Simulation summary

Formula  Symmetry  System  Method  Result
MnTe  F-43m  -  hybrid DFT (HSE06)  net spin moment 2.5 μB/atom
Ti$_{5}$Ta$_{3}$C$_{4}$  No. 8  substitutional Si on the C site (next to 2 Ta and 4 Ti), 1 in every 8 substituted  r2SCAN+SOC  average DOS within approximately ±0.4 eV of the Fermi level 0.610 states/eV per atom
MnPt$_{2}$O$_{6}$  No. 162  -  r2SCAN+rVV10  mass density 8.927 g/cm³; average nearest-neighbor distance 1.957 Å; a-axis lattice constant 5.274 Å; c-axis length 4.178 Å; avg. distance from Pt to its 6 NNs 2.023 Å
FePt$_{4}$ (10$\bar{1}$1) surface  No. 166  film 4.7 angstroms in thickness  DFT (PBEsol)  net spin moment 0.8 μB/atom